Calculated properties

Crystal & Space group & Method & Theoretical density [g cm⁻³] & Mean nearest-neighbour distance [angstrom] & a-axis length [angstrom] & Cell length b [angstrom] & c-axis lattice parameter [angstrom] & Average bond length from Ru to its 12 closest atoms [angstrom] \\
\hline
orthorhombic RuPt3 & Imm2 & GGA-PBEsol & 19.45 & 2.716 & 2.726 & 9.063 & 4.743 & 2.740 \\